Calculated properties

compound	functional	remark	result
gas-phase reaction GeH3Br → GeH3 + Br	r2SCAN-D4//PBE0-D3(BJ)	-	bond dissociation enthalpy at 298 K 337.5 kJ/mol
the gas-phase dissociative electron attachment e⁻ + Rh(CO) → Rh⁻ + CO	ωB97M-V//ωB97X-D3(BJ)	not checked against measurements; an atom's spin-orbit lowering may be too small	thermochemical threshold energy at 0 K 1.15 eV